Relaxed structures from a DFT study of these cases, among others:
- a bilayer of boron phosphide on WSSe (Se-W-S from the bottom) in AbA Ba stacking; sites lettered from the bottom, anions in capitals, strained to a common lattice
- a bilayer of boron phosphide on WSSe (Se-W-S from the bottom) in AbA Cb stacking; sites lettered from the bottom, anions in capitals, strained to a common lattice
- a bilayer of boron phosphide on WSSe (Se-W-S from the bottom) midway between AbA Ba and AbA Cb stacking; sites lettered from the bottom, anions in capitals, strained to a common lattice
- a bilayer of boron phosphide on WSSe (Se-W-S from the bottom) in AbA Ac stacking; sites lettered from the bottom, anions in capitals, strained to a common lattice
- a bilayer of boron phosphide on WSSe (Se-W-S from the bottom) sliding from AbA Ba to AbA Cb stacking; sites lettered from the bottom, anions in capitals, strained to a common lattice
- a bilayer of boron phosphide on WSSe (Se-W-S from the bottom) with its upper layer shifted 1/6 of the cell's long diagonal from AbA Ac stacking; sites lettered from the bottom, anions in capitals, strained to a common lattice
- a bilayer of boron phosphide on WSSe (Se-W-S from the bottom) with its upper layer shifted 5/12 of the cell's long diagonal from AbA Ac stacking; sites lettered from the bottom, anions in capitals, strained to a common lattice
- a bilayer of boron phosphide on WSSe (Se-W-S from the bottom) with its upper layer shifted 7/12 of the cell's long diagonal from AbA Ac stacking; sites lettered from the bottom, anions in capitals, strained to a common lattice

They can include metastable forms, forms that only their symmetry keeps from distorting, and reference structures, such as a clean host or a free molecule. Many lattices were held, and may come from another functional.

A free-standing sheet (1 B, 1 P, 1 S, 1 Se and 1 W atoms), relaxed in r2SCAN+rVV10:
5
Lattice="2.7858 -1.6084 0 2.7858 1.6084 0 0 0 21" pbc="T T F"
Se 0 0 7
W 1.857 0 8.708
S 0 0 10.247
P 0 0 14.02
B 3.714 0 14.017

A free-standing sheet (1 B, 1 P, 1 S, 1 Se and 1 W atoms), relaxed in r2SCAN+rVV10 with the layers' lateral shift held:
5
Lattice="2.7858 -1.6084 0 2.7858 1.6084 0 0 0 21" pbc="T T F"
Se 0.001 0 7.062
W 1.857 0 8.769
S 5.57 0 10.309
P 0.929 0 13.956
B 4.642 0 13.955

A free-standing sheet (1 B, 1 P, 1 S, 1 Se and 1 W atoms), relaxed in r2SCAN+rVV10:
5
Lattice="2.7858 -1.6084 0 2.7858 1.6084 0 0 0 21" pbc="T T F"
Se 0 0 7.111
W 1.857 0 8.818
S 0 0 10.358
B 0 0 13.902
P 1.857 0 13.902

A free-standing sheet (1 B, 1 P, 1 S, 1 Se and 1 W atoms), relaxed in r2SCAN+rVV10 with the layers' lateral shift held:
5
Lattice="2.7858 -1.6084 0 2.7858 1.6084 0 0 0 21" pbc="T T F"
Se 0 0 7.113
W 1.857 0 8.82
S 0 0 10.36
B 0.465 0 13.907
P 2.321 0 13.907

A free-standing sheet (1 B, 1 P, 1 S, 1 Se and 1 W atoms), relaxed in r2SCAN+rVV10 with the layers' lateral shift held:
5
Lattice="2.7858 -1.6084 0 2.7858 1.6084 0 0 0 21" pbc="T T F"
Se 0.001 0 7.135
W 1.857 0 8.843
S 0 0 10.382
B 0.929 0 13.899
P 2.786 0 13.896

A free-standing sheet (1 B, 1 P, 1 S, 1 Se and 1 W atoms), relaxed in r2SCAN+rVV10 with the layers' lateral shift held:
5
Lattice="2.7858 -1.6084 0 2.7858 1.6084 0 0 0 21" pbc="T T F"
Se 0.001 0 7.178
W 1.857 0 8.886
S 5.57 0 10.425
P 3.25 0 13.849
B 1.393 0 13.855

A free-standing sheet (1 B, 1 P, 1 S, 1 Se and 1 W atoms), relaxed in r2SCAN+rVV10:
5
Lattice="2.7858 -1.6084 0 2.7858 1.6084 0 0 0 21" pbc="T T F"
Se 0 0 7.209
W 1.857 0 8.916
S 0 0 10.456
B 1.857 0 13.835
P 3.714 0 13.826

A free-standing sheet (1 B, 1 P, 1 S, 1 Se and 1 W atoms), relaxed in r2SCAN+rVV10 with the layers' lateral shift held:
5
Lattice="2.7858 -1.6084 0 2.7858 1.6084 0 0 0 21" pbc="T T F"
Se 5.57 0 7.08
W 1.857 0 8.788
S 0.002 0 10.327
B 2.786 0 13.928
P 4.642 0 13.927

A free-standing sheet (1 B, 1 P, 1 S, 1 Se and 1 W atoms), relaxed in rev-vdW-DF2:
5
Lattice="2.7895 -1.6105 0 2.7895 1.6105 0 0 0 21" pbc="T T F"
Se 0 0 7.026
W 1.86 0 8.751
S 0 0 10.301
P 0 0 13.971
B 3.719 0 13.973

A free-standing sheet (1 B, 1 P, 1 S, 1 Se and 1 W atoms), relaxed in rev-vdW-DF2 with the layers' lateral shift held:
5
Lattice="2.7895 -1.6105 0 2.7895 1.6105 0 0 0 21" pbc="T T F"
Se 0.001 0 7.084
W 1.86 0 8.809
S 5.578 0 10.359
P 0.931 0 13.914
B 4.648 0 13.915

A free-standing sheet (1 B, 1 P, 1 S, 1 Se and 1 W atoms), relaxed in rev-vdW-DF2:
5
Lattice="2.7895 -1.6105 0 2.7895 1.6105 0 0 0 21" pbc="T T F"
Se 0 0 7.135
W 1.86 0 8.86
S 0 0 10.411
B 0 0 13.856
P 1.86 0 13.86

A free-standing sheet (1 B, 1 P, 1 S, 1 Se and 1 W atoms), relaxed in rev-vdW-DF2 with the layers' lateral shift held:
5
Lattice="2.7895 -1.6105 0 2.7895 1.6105 0 0 0 21" pbc="T T F"
Se 0 0 7.137
W 1.859 0 8.861
S 0 0 10.412
B 0.465 0 13.863
P 2.324 0 13.864

A free-standing sheet (1 B, 1 P, 1 S, 1 Se and 1 W atoms), relaxed in rev-vdW-DF2 with the layers' lateral shift held:
5
Lattice="2.7895 -1.6105 0 2.7895 1.6105 0 0 0 21" pbc="T T F"
Se 0.001 0 7.159
W 1.859 0 8.884
S 0 0 10.435
B 0.93 0 13.856
P 2.789 0 13.852

A free-standing sheet (1 B, 1 P, 1 S, 1 Se and 1 W atoms), relaxed in rev-vdW-DF2 with the layers' lateral shift held:
5
Lattice="2.7895 -1.6105 0 2.7895 1.6105 0 0 0 21" pbc="T T F"
Se 0.001 0 7.202
W 1.86 0 8.927
S 5.578 0 10.478
B 1.395 0 13.814
P 3.255 0 13.803

A free-standing sheet (1 B, 1 P, 1 S, 1 Se and 1 W atoms), relaxed in rev-vdW-DF2:
5
Lattice="2.7895 -1.6105 0 2.7895 1.6105 0 0 0 21" pbc="T T F"
Se 0 0 7.236
W 1.86 0 8.961
S 0 0 10.512
B 1.86 0 13.791
P 3.719 0 13.775

A free-standing sheet (1 B, 1 P, 1 S, 1 Se and 1 W atoms), relaxed in rev-vdW-DF2 with the layers' lateral shift held:
5
Lattice="2.7895 -1.6105 0 2.7895 1.6105 0 0 0 21" pbc="T T F"
Se 5.577 0 7.104
W 1.86 0 8.829
S 0.002 0 10.38
B 2.79 0 13.886
P 4.648 0 13.881

A free-standing sheet (1 B, 1 P, 1 S, 1 Se and 1 W atoms), relaxed in optB86b-vdW:
5
Lattice="2.7894 -1.6105 0 2.7894 1.6105 0 0 0 21" pbc="T T F"
Se 0 0 7.025
W 1.86 0 8.749
S 0 0 10.3
P 0 0 13.974
B 3.719 0 13.974

A free-standing sheet (1 B, 1 P, 1 S, 1 Se and 1 W atoms), relaxed in optB86b-vdW with the layers' lateral shift held:
5
Lattice="2.7894 -1.6105 0 2.7894 1.6105 0 0 0 21" pbc="T T F"
Se 0.001 0 7.083
W 1.86 0 8.807
S 5.578 0 10.358
P 0.931 0 13.916
B 4.648 0 13.917

A free-standing sheet (1 B, 1 P, 1 S, 1 Se and 1 W atoms), relaxed in optB86b-vdW:
5
Lattice="2.7894 -1.6105 0 2.7894 1.6105 0 0 0 21" pbc="T T F"
Se 0 0 7.133
W 1.86 0 8.858
S 0 0 10.409
B 0 0 13.859
P 1.86 0 13.863

A free-standing sheet (1 B, 1 P, 1 S, 1 Se and 1 W atoms), relaxed in optB86b-vdW with the layers' lateral shift held:
5
Lattice="2.7894 -1.6105 0 2.7894 1.6105 0 0 0 21" pbc="T T F"
Se 0 0 7.135
W 1.859 0 8.86
S 0 0 10.41
B 0.465 0 13.865
P 2.324 0 13.866

A free-standing sheet (1 B, 1 P, 1 S, 1 Se and 1 W atoms), relaxed in optB86b-vdW with the layers' lateral shift held:
5
Lattice="2.7894 -1.6105 0 2.7894 1.6105 0 0 0 21" pbc="T T F"
Se 0.001 0 7.157
W 1.859 0 8.881
S 0 0 10.432
B 0.93 0 13.859
P 2.789 0 13.855

A free-standing sheet (1 B, 1 P, 1 S, 1 Se and 1 W atoms), relaxed in optB86b-vdW with the layers' lateral shift held:
5
Lattice="2.7894 -1.6105 0 2.7894 1.6105 0 0 0 21" pbc="T T F"
Se 0.001 0 7.2
W 1.86 0 8.924
S 5.578 0 10.475
B 1.395 0 13.817
P 3.254 0 13.806

A free-standing sheet (1 B, 1 P, 1 S, 1 Se and 1 W atoms), relaxed in optB86b-vdW:
5
Lattice="2.7894 -1.6105 0 2.7894 1.6105 0 0 0 21" pbc="T T F"
Se 0 0 7.233
W 1.86 0 8.958
S 0 0 10.509
B 1.86 0 13.794
P 3.719 0 13.779

A free-standing sheet (1 B, 1 P, 1 S, 1 Se and 1 W atoms), relaxed in optB86b-vdW with the layers' lateral shift held:
5
Lattice="2.7894 -1.6105 0 2.7894 1.6105 0 0 0 21" pbc="T T F"
Se 5.577 0 7.102
W 1.86 0 8.827
S 0.002 0 10.378
B 2.79 0 13.889
P 4.648 0 13.884

A free-standing sheet (1 B, 1 P, 1 S, 1 Se and 1 W atoms), relaxed in LDA:
5
Lattice="2.759 -1.5929 0 2.759 1.5929 0 0 0 21" pbc="T T F"
Se 0 0 7.058
W 1.839 0 8.765
S 0 0 10.298
P 0 0 13.928
B 3.679 0 13.936

A free-standing sheet (1 B, 1 P, 1 S, 1 Se and 1 W atoms), relaxed in LDA with the layers' lateral shift held:
5
Lattice="2.759 -1.5929 0 2.759 1.5929 0 0 0 21" pbc="T T F"
Se 0.001 0 7.123
W 1.84 0 8.829
S 5.517 0 10.363
P 0.92 0 13.862
B 4.598 0 13.867

A free-standing sheet (1 B, 1 P, 1 S, 1 Se and 1 W atoms), relaxed in LDA:
5
Lattice="2.759 -1.5929 0 2.759 1.5929 0 0 0 21" pbc="T T F"
Se 0 0 7.181
W 1.839 0 8.887
S 0 0 10.421
B 0 0 13.797
P 1.839 0 13.8

A free-standing sheet (1 B, 1 P, 1 S, 1 Se and 1 W atoms), relaxed in LDA with the layers' lateral shift held:
5
Lattice="2.759 -1.5929 0 2.759 1.5929 0 0 0 21" pbc="T T F"
Se 0 0 7.181
W 1.839 0 8.887
S 0.001 0 10.421
B 0.46 0 13.806
P 2.299 0 13.806

A free-standing sheet (1 B, 1 P, 1 S, 1 Se and 1 W atoms), relaxed in LDA with the layers' lateral shift held:
5
Lattice="2.759 -1.5929 0 2.759 1.5929 0 0 0 21" pbc="T T F"
Se 0 0 7.203
W 1.839 0 8.909
S 0 0 10.444
B 0.92 0 13.8
P 2.759 0 13.792

A free-standing sheet (1 B, 1 P, 1 S, 1 Se and 1 W atoms), relaxed in LDA with the layers' lateral shift held:
5
Lattice="2.759 -1.5929 0 2.759 1.5929 0 0 0 21" pbc="T T F"
Se 0.001 0 7.253
W 1.839 0 8.96
S 5.517 0 10.495
B 1.379 0 13.746
P 3.219 0 13.729

A free-standing sheet (1 B, 1 P, 1 S, 1 Se and 1 W atoms), relaxed in LDA:
5
Lattice="2.759 -1.5929 0 2.759 1.5929 0 0 0 21" pbc="T T F"
Se 0 0 7.29
W 1.839 0 8.997
S 0 0 10.532
B 1.839 0 13.717
P 3.679 0 13.696

A free-standing sheet (1 B, 1 P, 1 S, 1 Se and 1 W atoms), relaxed in LDA with the layers' lateral shift held:
5
Lattice="2.759 -1.5929 0 2.759 1.5929 0 0 0 21" pbc="T T F"
Se 5.517 0 7.147
W 1.84 0 8.853
S 0.001 0 10.387
B 2.76 0 13.834
P 4.598 0 13.823

A free-standing sheet (1 B, 1 P, 1 S, 1 Se and 1 W atoms), relaxed in r2SCAN+rVV10 with the layers' lateral shift held:
5
Lattice="2.7858 -1.6084 0 2.7858 1.6084 0 0 0 21" pbc="T T F"
Se 2.786 1.607 7.101
W 1.857 0 8.809
S 2.785 -1.607 10.348
B 0.929 0.403 13.907
P 2.786 0.401 13.906
